First-principles data

At the r²SCAN level, La₂MgIr₄Sn₃ (P4̄m2, No. 115) shows an unscreened Drude plasma energy of 3.57 eV, an unscreened plasma energy (minimum over polarisation directions) of 3.21 eV, a ħω of the lowest plasmon of 14.22 eV, a solar-weighted absorptance of an optically thick sample of 46 %, a visible transmittance T_vis at a film thickness of 10 nm of 23 % and an energy width ΔE of the hyperbolic window of 0.00 eV. According to r2SCAN+rVV10, Rb₄TlBr₆ (P4/mnc, No. 128) has an unscreened Drude plasma energy of 1.92 eV, an unscreened plasma energy (minimum over polarisation directions) of 0.18 eV, a ħω of the lowest plasmon of 1.40 eV, an interband threshold energy E_ib of 1.48 eV, a photon-energy span of the clear window above the plasmon of 0.08 eV and a solar-weighted absorptance of an optically thick sample of 79 %. According to r²SCAN, Zr₂Ni₂Cu₂InAl (P4̄m2, No. 115) has an unscreened Drude plasma energy of 3.31 eV, an unscreened plasma energy (minimum over polarisation directions) of 3.23 eV, a ħω of the lowest plasmon of 14.65 eV, a solar-weighted absorptance of an optically thick sample of 49 %, a visible transmittance T_vis at a film thickness of 10 nm of 34 % and an energy width ΔE of the hyperbolic window of 0.00 eV. At the r²SCAN level, Au₄Zn₂Ga (Cmcm, No. 63) shows an unscreened Drude plasma energy of 7.65 eV, an unscreened plasma energy (minimum over polarisation directions) of 6.11 eV, a ħω of the lowest plasmon of 11.57 eV, a plasmonic figure of merit −ε′/ε″ at 633 nm of 1.0, a solar-weighted absorptance of an optically thick sample of 22 % and a visible transmittance T_vis at a film thickness of 10 nm of 21 %. According to r²SCAN, LiPt₂ (Fd3̄m, No. 227) has an unscreened Drude plasma energy of 5.74 eV, a ħω of the lowest plasmon of 15.15 eV, a plasmonic figure of merit −ε′/ε″ at 633 nm of 0.74, a solar-weighted absorptance of an optically thick sample of 29 %, a visible transmittance T_vis at a film thickness of 10 nm of 20 % and an avg. Im ε_inter for λ from 800 to 2500 nm of 41. According to r2SCAN+rVV10, SrTa3Se6 (P63/mcm) has an unscreened Drude plasma energy of 2.08 eV, an unscreened plasma energy (minimum over polarisation directions) of 1.29 eV, a ħω of the lowest plasmon of 0.74 eV, a photon-energy span of the clear window above the plasmon of 0.98 eV, a solar-weighted absorptance of an optically thick sample of 71 % and a visible transmittance T_vis at a film thickness of 10 nm of 45 %. According to r²SCAN, SrAu₄Si (Cmcm, No. 63) has an unscreened Drude plasma energy of 3.78 eV, an unscreened plasma energy (minimum over polarisation directions) of 3.24 eV, a plasmonic figure of merit −ε′/ε″ at 633 nm of 0.83, a solar-weighted absorptance of an optically thick sample of 33 %, a visible transmittance T_vis at a film thickness of 10 nm of 32 % and an energy width ΔE of the hyperbolic window of 0.00 eV. At the r²SCAN level, Sr₂PtAl₇ (P4̄m2, No. 115) shows an unscreened Drude plasma energy of 4.41 eV, an unscreened plasma energy (minimum over polarisation directions) of 2.72 eV, a ħω of the lowest plasmon of 13.26 eV, a plasmonic figure of merit −ε′/ε″ at 633 nm of 0.03, a solar-weighted absorptance of an optically thick sample of 40 % and a visible transmittance T_vis at a film thickness of 10 nm of 18 %. According to r²SCAN, MnCo₃H₄ (Pm3̄m, No. 221) has an unscreened Drude plasma energy of 4.58 eV, a ħω of the lowest plasmon of 21.97 eV, a solar-weighted absorptance of an optically thick sample of 44 %, a visible transmittance T_vis at a film thickness of 10 nm of 17 % and an avg. Im ε_inter for λ from 800 to 2500 nm of 17. At the r²SCAN level, Ca₂Al₂Ge₃ (C2/m, No. 12) shows an unscreened Drude plasma energy of 2.39 eV, an unscreened plasma energy (minimum over polarisation directions) of 1.76 eV, a ħω of the lowest plasmon of 14.18 eV, a solar-weighted absorptance of an optically thick sample of 59 %, a visible transmittance T_vis at a film thickness of 10 nm of 30 % and an energy width ΔE of the hyperbolic window of 0.00 eV. At the r²SCAN level, HfZrBiAs (P3̄m1, No. 164) shows an unscreened Drude plasma energy of 2.35 eV, an unscreened plasma energy (minimum over polarisation directions) of 2.08 eV, a ħω of the lowest plasmon of 17.61 eV, a solar-weighted absorptance of an optically thick sample of 48 %, a visible transmittance T_vis at a film thickness of 10 nm of 27 % and an energy width ΔE of the hyperbolic window of 0.00 eV. At the r²SCAN level, MgPt₂Cu (P4/mmm, No. 123) shows an unscreened Drude plasma energy of 6.54 eV, an unscreened plasma energy (minimum over polarisation directions) of 6.27 eV, a ħω of the lowest plasmon of 16.97 eV, a plasmonic figure of merit −ε′/ε″ at 633 nm of 0.33, a solar-weighted absorptance of an optically thick sample of 34 % and a visible transmittance T_vis at a film thickness of 10 nm of 26 %. According to r²SCAN, Ca2Ni2Sn (C2/c) has an unscreened Drude plasma energy of 3.05 eV, an unscreened plasma energy (minimum over polarisation directions) of 2.30 eV, a ħω of the lowest plasmon of 12.27 eV, a plasmonic figure of merit −ε′/ε″ at 633 nm of 0.24, a solar-weighted absorptance of an optically thick sample of 43 % and a visible transmittance T_vis at a film thickness of 10 nm of 33 %. At the r²SCAN level, La2RuRh3Si4 (P-4m2) shows an unscreened Drude plasma energy of 3.59 eV, an unscreened plasma energy (minimum over polarisation directions) of 3.10 eV, a solar-weighted absorptance of an optically thick sample of 47 %, a visible transmittance T_vis at a film thickness of 10 nm of 32 % and an avg. Im ε_inter for λ from 800 to 2500 nm of 24. According to r²SCAN, TiCrGe (P-62m) has an unscreened Drude plasma energy of 3.02 eV, an unscreened plasma energy (minimum over polarisation directions) of 1.29 eV, a ħω of the lowest plasmon of 18.94 eV, a solar-weighted absorptance of an optically thick sample of 46 %, a visible transmittance T_vis at a film thickness of 10 nm of 20 % and an energy width ΔE of the hyperbolic window of 0.21 eV. At the r²SCAN level, EuNi₂Si₂N (I4/mmm, No. 139) shows an unscreened Drude plasma energy of 3.43 eV, an unscreened plasma energy (minimum over polarisation directions) of 2.40 eV, a ħω of the lowest plasmon of 16.73 eV, a plasmonic figure of merit −ε′/ε″ at 633 nm of 0.24, a solar-weighted absorptance of an optically thick sample of 48 % and a visible transmittance T_vis at a film thickness of 10 nm of 51 %. According to r²SCAN, HfNb₂C₃ (P3̄m1, No. 164) has an unscreened Drude plasma energy of 5.36 eV, an unscreened plasma energy (minimum over polarisation directions) of 4.82 eV, a ħω of the lowest plasmon of 22.53 eV, a plasmonic figure of merit −ε′/ε″ at 633 nm of 0.07, a solar-weighted absorptance of an optically thick sample of 46 % and a visible transmittance T_vis at a film thickness of 10 nm of 49 %. At the r²SCAN level, Sr₂SbO₂Se₂ (C2/m, No. 12) shows an unscreened Drude plasma energy of 2.04 eV, an unscreened plasma energy (minimum over polarisation directions) of 0.54 eV, a ħω of the lowest plasmon of 1.13 eV, an interband threshold energy E_ib of 1.91 eV, a photon-energy span of the clear window above the plasmon of 0.78 eV and a solar-weighted absorptance of an optically thick sample of 76 %. At the r²SCAN level, Nb5GaSn2 (I4/mcm) shows an unscreened Drude plasma energy of 2.93 eV, an unscreened plasma energy (minimum over polarisation directions) of 2.45 eV, a ħω of the lowest plasmon of 19.62 eV, a solar-weighted absorptance of an optically thick sample of 43 %, a visible transmittance T_vis at a film thickness of 10 nm of 21 % and an energy width ΔE of the hyperbolic window of 0.00 eV. According to r²SCAN, Ca₃Mg₂Rh (C2/c, No. 15) has an unscreened Drude plasma energy of 3.49 eV, an unscreened plasma energy (minimum over polarisation directions) of 3.15 eV, a ħω of the lowest plasmon of 10.18 eV, a plasmonic figure of merit −ε′/ε″ at 633 nm of 0.61, a solar-weighted absorptance of an optically thick sample of 34 % and a visible transmittance T_vis at a film thickness of 10 nm of 39 %. At the r²SCAN level, TaIrCu (Imm2, No. 44) shows an unscreened Drude plasma energy of 4.99 eV, an unscreened plasma energy (minimum over polarisation directions) of 2.85 eV, a ħω of the lowest plasmon of 15.06 eV, a solar-weighted absorptance of an optically thick sample of 46 %, a visible transmittance T_vis at a film thickness of 10 nm of 24 % and an energy width ΔE of the hyperbolic window of 0.15 eV. At the r2SCAN+U+rVV10 level, NiCrCl₆ (P3̄1m, No. 162) shows an unscreened Drude plasma energy of 1.43 eV, an unscreened plasma energy (minimum over polarisation directions) of 1.19 eV, a ħω of the lowest plasmon of 0.96 eV, a photon-energy span of the clear window above the plasmon of 0.00 eV, a solar-weighted absorptance of an optically thick sample of 86 % and a visible transmittance T_vis at a film thickness of 10 nm of 92 %. According to r²SCAN, Y₄MgGa₁₂ (Im3̄m, No. 229) has an unscreened Drude plasma energy of 4.30 eV, a ħω of the lowest plasmon of 13.99 eV, a plasmonic figure of merit −ε′/ε″ at 633 nm of 0.26, a solar-weighted absorptance of an optically thick sample of 30 %, a visible transmittance T_vis at a film thickness of 10 nm of 14 % and an avg. Im ε_inter for λ from 800 to 2500 nm of 58. At the r²SCAN level, LaIrAl2 (R-3m) shows an unscreened Drude plasma energy of 5.00 eV, an unscreened plasma energy (minimum over polarisation directions) of 3.08 eV, a ħω of the lowest plasmon of 14.37 eV, a plasmonic figure of merit −ε′/ε″ at 633 nm of 0.20, a solar-weighted absorptance of an optically thick sample of 44 % and a visible transmittance T_vis at a film thickness of 10 nm of 38 %. According to r²SCAN, Ni2AlP (P21/c) has an unscreened Drude plasma energy of 3.82 eV, an unscreened plasma energy (minimum over polarisation directions) of 3.47 eV, a ħω of the lowest plasmon of 20.61 eV, a solar-weighted absorptance of an optically thick sample of 47 %, a visible transmittance T_vis at a film thickness of 10 nm of 26 % and an energy width ΔE of the hyperbolic window of 0.00 eV. At the r²SCAN level, Sc₄Pd₃Al (P4/mmm, No. 123) shows an unscreened Drude plasma energy of 5.11 eV, an unscreened plasma energy (minimum over polarisation directions) of 4.32 eV, a ħω of the lowest plasmon of 11.65 eV, a plasmonic figure of merit −ε′/ε″ at 633 nm of 0.39, a solar-weighted absorptance of an optically thick sample of 41 % and a visible transmittance T_vis at a film thickness of 10 nm of 41 %. At the r²SCAN level, La₅YAg₆ (Cmmm, No. 65) shows an unscreened Drude plasma energy of 4.16 eV, an unscreened plasma energy (minimum over polarisation directions) of 3.94 eV, a ħω of the lowest plasmon of 10.95 eV, a plasmonic figure of merit −ε′/ε″ at 633 nm of 0.34, a solar-weighted absorptance of an optically thick sample of 41 % and a visible transmittance T_vis at a film thickness of 10 nm of 37 %. According to r²SCAN, MgSn (Pmmn, No. 59) has an unscreened Drude plasma energy of 5.33 eV, an unscreened plasma energy (minimum over polarisation directions) of 2.49 eV, a ħω of the lowest plasmon of 12.82 eV, a plasmonic figure of merit −ε′/ε″ at 633 nm of 0.08, a solar-weighted absorptance of an optically thick sample of 29 % and a visible transmittance T_vis at a film thickness of 10 nm of 9 %. At the r²SCAN level, LiPdAl₂ (Fm3̄m, No. 225) shows an unscreened Drude plasma energy of 7.27 eV, a ħω of the lowest plasmon of 2.00 eV, a photon-energy span of the clear window above the plasmon of 0.00 eV, a plasmonic figure of merit −ε′/ε″ at 633 nm of 0.34, a solar-weighted absorptance of an optically thick sample of 34 % and a visible transmittance T_vis at a film thickness of 10 nm of 61 %. According to r²SCAN, Zr₆ON₂ (Pnnm, No. 58) has an unscreened Drude plasma energy of 2.28 eV, an unscreened plasma energy (minimum over polarisation directions) of 1.86 eV, a solar-weighted absorptance of an optically thick sample of 49 %, a visible transmittance T_vis at a film thickness of 10 nm of 31 % and an avg. Im ε_inter for λ from 800 to 2500 nm of 28. At the r²SCAN level, Mg₃Pd₂Zn₂Ga₄ (P3̄m1, No. 164) shows an unscreened Drude plasma energy of 6.55 eV, an unscreened plasma energy (minimum over polarisation directions) of 6.30 eV, a ħω of the lowest plasmon of 13.51 eV, a plasmonic figure of merit −ε′/ε″ at 633 nm of 0.77, a solar-weighted absorptance of an optically thick sample of 26 % and a visible transmittance T_vis at a film thickness of 10 nm of 24 %. At the r2SCAN+rVV10 level, Sr₂AgTe₃ (Cmcm, No. 63) shows an unscreened Drude plasma energy of 1.85 eV, an unscreened plasma energy (minimum over polarisation directions) of 1.31 eV, a ħω of the lowest plasmon of 13.12 eV, a solar-weighted absorptance of an optically thick sample of 74 %, a visible transmittance T_vis at a film thickness of 10 nm of 91 % and an energy width ΔE of the hyperbolic window of 0.00 eV.